CH3(a) → CH2(a) + H(a) on the Mo(111) facet | harmonic transition-state theory on r2SCAN+rVV10//rev-vdW-DF2 (remark: the same calculation in rev-vdW-DF2 missed its lab check on barriers) | log10 kf(200 °C) in s⁻¹ 6.0 | log10 kf(300 °C) in s⁻¹ 7.2 | log10 kf(400 °C) in s⁻¹ 8.1 | 300 °C reverse rate constant per site at unit coverages, log10(k/s⁻¹) 5.3
the reaction CH3C(CH)OH* → CH2C(CH)OH* + H* on Ru(10-15) | harmonic transition-state theory on rev-vdW-DF2 (remark: this method missed its lab check on barriers) | log10 kf(200 °C) in s⁻¹ 9.1 | log10 kf(300 °C) in s⁻¹ 9.8 | log10 kf(400 °C) in s⁻¹ 10.2 | 300 °C reverse rate constant per site at unit coverages, log10(k/s⁻¹) 6.0